Simulation summary

r2SCAN+rVV10 run on La2ZrS5 (Pbam) finished: magnetic moment per atom = 0.00 Bohr magnetons per atom
r²SCAN run on spinel MgRh₂O₄ finished: magnetic moment per atom = 0.00 Bohr magnetons per atom